Calculated properties

Task: estimate the r2SCAN+rVV10 result for the reaction BuCHCH2 → C6H11* + H* (by C-H scission; BuCHCH2 = 1-hexene) on clean (111) facet of Cu (surface cell area 0.88 nm²).
Answer: C–H separation at the saddle point for the bond that breaks 1.63 Å, lower bound on ν<sub>imag</sub> of the transition state 990 1/cm and zero-point energy correction to the transition-state energy relative to the separated reactants -0.20 eV

Q: What does r2SCAN+rVV10 give for the reaction Hf(NMe2)4 → C8H23HfN4* + H* (by C-H scission; Hf(NMe2)4 = tetrakis(dimethylamido)hafnium) on clean (001) surface of C54-TiSi<sub>2</sub> (surface cell area 1.57 nm²) (remark: the slab has a lower form)?
A: The C–H separation at the saddle point for the bond that breaks is 1.62 Å and the lower bound on ν<sub>imag</sub> of the transition state is 774 1/cm.

Task: estimate the r2SCAN+rVV10 result for the reaction pyridine → C5H4N* + H* (by C-H scission) on clean (110) facet of W (surface cell area 1.13 nm²).
Answer: C–H separation at the saddle point for the bond that breaks 1.65 Å, lower bound on ν<sub>imag</sub> of the transition state 1104 1/cm and zero-point energy correction to the transition-state energy relative to the separated reactants -0.25 eV

Q: What does r2SCAN+rVV10 give for the reaction CH3* + H* → CH4(g) (recombinative desorption) at two neighbouring rebonded atoms at a step's foot (Ge-CH3 and Ge-H) on otherwise H-covered Si(001)-2×1 with rebonded SB steps (4.73 nm² cell)?
A: The R(C-H) in the transition-state geometry, new bond is 1.42 Å, the transition-state interatomic distance of the Ge–C bond broken in the reaction is 2.25 Å, the transition-state interatomic distance of the Ge–H bond broken in the reaction is 1.91 Å and the lower bound on the magnitude of the imaginary frequency at the transition state is 1269 1/cm.

Task: estimate the r2SCAN+rVV10 result for the reaction NMe3 → C3H8N* + H* (by C-H scission; NMe3 = trimethylamine) on bare Mo(110) (1.12 nm² cell).
Answer: C–H separation at the saddle point for the bond that breaks 1.49 Å, lower bound on ν<sub>imag</sub> of the transition state 1175 1/cm and zero-point energy correction to the transition-state energy relative to the separated reactants -0.14 eV

Q: What does r2SCAN+rVV10 give for the reaction MoCp2H2 → C10H11Mo* + H* (by C-H scission; MoCp2H2 = bis(cyclopentadienyl)dihydridomolybdenum) on bare Ru(0001) (1.01 nm² cell) (remark: crowded by its periodic images)?
A: The C–H separation at the saddle point for the bond that breaks is 1.64 Å, the lower bound on ν<sub>imag</sub> of the transition state is 890 1/cm and the zero-point energy correction to the transition-state energy relative to the separated reactants is -0.34 eV.

Q: What does r2SCAN+rVV10 give for the reaction Mg(C5H5)2(g) + H* → MgC5H5* + C5H6(g) (exchange with a surface group; the molecule's C atom bonds to the surface group's H atom, and the rest of the molecule stays on the surface) at a surface P atom on H-capped GaP(001)-2×2 (1 H/dimer, cell area 1.18 nm²)?
A: The R(C-H) in the transition-state geometry, new bond is 1.39 Å, the TS bond length r(Mg–C), shortest of 5 bonds broken in the reaction is 2.34 Å, the length of the longest of 5 scissile Mg–C bonds in the TS geometry is 2.88 Å, the transition-state interatomic distance of the P–H bond broken in the reaction is 1.80 Å and the lower bound on the magnitude of the imaginary frequency at the transition state is 893 1/cm.

Q: What does r2SCAN+rVV10 give for the reaction CH3* + H* → CH4(g) (recombinative desorption) at the two atoms of one dimer (Ge-CH3 and Ge-H) on Ge(001) 2×1 surface without co-adsorbates (2.56 nm² supercell)?
A: The R(C-H) in the transition-state geometry, new bond is 1.45 Å, the transition-state interatomic distance of the Ge–C bond broken in the reaction is 2.22 Å, the transition-state interatomic distance of the Ge–H bond broken in the reaction is 1.94 Å and the lower bound on the magnitude of the imaginary frequency at the transition state is 1364 1/cm.

Q: What does r2SCAN+rVV10 give for the reaction aniline → C6H6N* + H* (by C-H scission, on the surface's metal atoms) on bare tetragonal W2N(001), of the β-Mo2N type (surface cell area 1.46 nm²) (remark: the slab has a lower form)?
A: The C–H separation at the saddle point for the bond that breaks is 1.54 Å, the lower bound on ν<sub>imag</sub> of the transition state is 908 1/cm and the zero-point energy correction to the transition-state energy relative to the separated reactants is -0.15 eV.

Task: estimate the r2SCAN+rVV10 result for the reaction Ru(C6H6)(chd) → C12H13Ru* + H* (by C-H scission; Ru(C6H6)(chd) = (benzene)(1,3-cyclohexadiene)ruthenium) on bare Co(0001) (0.84 nm² cell) (remark: crowded by its periodic images).
Answer: C–H separation at the saddle point for the bond that breaks 1.67 Å and lower bound on ν<sub>imag</sub> of the transition state 931 1/cm

Task: estimate the r2SCAN+rVV10 result for the reaction CH3(g) + H* → CH4(g) (abstraction by a radical) at a surface C atom at a step's edge on H-covered 4H-SiC(0001) surface with steps one bilayer high (2.62 nm² supercell).
Answer: R(C-H) in the transition-state geometry, new bond 1.41 Å, transition-state interatomic distance of the C–H bond broken in the reaction 1.32 Å and lower bound on the magnitude of the imaginary frequency at the transition state 1544 1/cm

Q: What does r2SCAN+rVV10 give for the reaction C2H5* + H* → C2H6(g) (recombinative desorption) at two bonded surface atoms (Al-C2H5 and N-H) on otherwise clean (10-10)-oriented AlN surface (1.23 nm² supercell)?
A: The R(C-H) in the transition-state geometry, new bond is 1.39 Å, the transition-state interatomic distance of the Al–C bond broken in the reaction is 2.14 Å, the transition-state interatomic distance of the N–H bond broken in the reaction is 1.45 Å and the lower bound on the magnitude of the imaginary frequency at the transition state is 1401 1/cm.